{"formula": "In₂SiS", "sg": "#166", "xc": "DFT-r2SCAN", "lowest zone-center optical phonon frequency (negative if imaginary) [cm-1]": 76.68}
{"formula": "Hf₅Ag intermetallic", "sg": "#123", "xc": "DFT-r2SCAN", "density of states N(E) averaged over approximately E_F ± 0.2 eV [states/eV per atom]": 0.971}
{"formula": "IrNiSb (iridium nickel antimonide)", "sg": "#129", "xc": "AM05", "density of states N(E) averaged over approximately E_F ± 0.2 eV [states/eV per atom]": 0.162}
{"formula": "NaSi (sodium silicide)", "sg": "#156", "xc": "PET-MAD-S 1.6 (machine-learned potential)", "remark": "doubtful: it includes the strain energy of another functional's geometry", "ΔH_f [eV per atom]": 0.0}
{"formula": "Rb2NaRhI6", "sg": "P-3m1", "xc": "DFT-PBEsol", "volume [A^3/atom]": 41}
{"formula": "NaCaSb (sodium calcium antimonide)", "sg": "#216", "xc": "MS0", "ΔH_f [eV per atom]": -0.8}
{"formula": "Pt₅Cd intermetallic", "sg": "#123", "xc": "HSE12", "remark": "without LO-TO splitting", "highest phonon wavenumber at q = 0 (without LO–TO splitting) [cm-1]": 189}
{"formula": "LaNiPdAs2", "sg": "F222", "xc": "PBEsol+DMFT", "largest persistent d-electron local moment in the paramagnet [μB]": 0.059, "highest instantaneous on-site magnetic moment of the d electrons [μB]": 0.975, "quasi-particle mass in units of the bare band mass": 1.198}
{"formula": "beta-CuCNS", "sg": "#186", "xc": "PBEsol+D3", "ΔH_f [eV per atom]": 0.2}
{"formula": "MgBeGe2As4", "sg": "I-4", "xc": "DFT-PBEsol", "elastic stiffness c13 [GPa]": 49.35, "elastic stiffness c33 [GPa]": 101.0, "elastic stiffness c44 [GPa]": 44.55, "Voigt-Reuss-Hill Poisson ratio ν_VRH": 0.275, "longitudinal sound speed in the polycrystalline material [km/s]": 4.973, "polycrystalline shear wave velocity [km/s]": 2.769}
{"formula": "CsRbS (cesium rubidium sulfide)", "sg": "#131", "xc": "PET-OMAD-S (machine-learned potential)", "VRH shear modulus G [GPa]": 3.94, "Hill Young's modulus E_H [GPa]": 10.99, "elastic stiffness c11 [GPa]": 23.24, "elastic stiffness c12 [GPa]": 16.61, "elastic stiffness c13 [GPa]": 12.83, "elastic stiffness c33 [GPa]": 28.00}
{"formula": "Cd2Zn5STe6", "sg": "R3m", "xc": "DFT-HSE06", "theoretical direct band gap [eV]": 1.134}